Q: What does optPBE-vdW give for LaBi2Sb2 (Cmcm) (remark: doubtful: it includes the strain energy of another functional's geometry)?
A: The formation enthalpy is -0.43 eV atom⁻¹.

Task: estimate the r2SCAN+SOC result for Lu2TlF7 (Cmmm) (remark: doubtful: it includes the strain energy of another functional's geometry).
Answer: formation enthalpy -3.87 eV atom⁻¹

Task: estimate the SevenNet-l3i5 (machine-learned potential) result for NbW2Cu2Al4 (C2/m).
Answer: formation enthalpy -0.12 eV atom⁻¹

Task: estimate the r2SCAN+rVV10 result for In3GaTeSe3 (Pm) (remark: doubtful: it includes the strain energy of another functional's geometry).
Answer: formation enthalpy -0.59 eV atom⁻¹

Q: What does r2SCAN meta-GGA give for MgScMoO4 (Imma)?
A: The formation enthalpy is -2.74 eV atom⁻¹.

Q: What does HSE06 hybrid DFT give for Ba3Ag4Sn2 (C2/m) (remark: doubtful: it includes the strain energy of another functional's geometry)?
A: The formation enthalpy is -0.39 eV atom⁻¹.

Task: estimate the r2SCAN meta-GGA result for Co4Pt4Ni5Rh (Pm) (remark: doubtful: it includes the strain energy of another functional's geometry).
Answer: formation enthalpy 0.01 eV atom⁻¹

Task: estimate the HSE06+D3(BJ) result for ScIBr (P21/m) (remark: doubtful: it includes the strain energy of another functional's geometry).
Answer: formation enthalpy -1.71 eV atom⁻¹

Q: What does BEEF-vdW give for Sc6BiSe3 (P21/m) (remark: doubtful: it includes the strain energy of another functional's geometry)?
A: The formation enthalpy is -0.99 eV atom⁻¹.

Task: estimate the r2SCAN meta-GGA result for Cd4SSe2Te (I-42m).
Answer: formation enthalpy -0.72 eV atom⁻¹

Q: What does HSE06 hybrid DFT give for SrAgO2 (C2/m)?
A: The formation enthalpy is -1.46 eV atom⁻¹.

Q: What does MACE-MPA-0 (machine-learned potential) give for Sn3Si3Ge8 (Cm)?
A: The formation enthalpy is 0.06 eV atom⁻¹.

Task: estimate the DFT (PBEsol) result for Rh3Ru5 (P2/m).
Answer: formation enthalpy 0.06 eV atom⁻¹

Q: What does DFT (PBEsol) give for Nb8B4Sn2SeS (Imm2)?
A: The formation enthalpy is -0.70 eV atom⁻¹.

Q: What does SOGGA give for CaY2Au2CuIn3 (Amm2) (remark: doubtful: it includes the strain energy of another functional's geometry)?
A: The formation enthalpy is -0.65 eV atom⁻¹.

Task: estimate the PET-MAD-S 1.6+D3(BJ) (machine-learned potential) result for ScSeCl (Pmmn).
Answer: formation enthalpy -2.22 eV atom⁻¹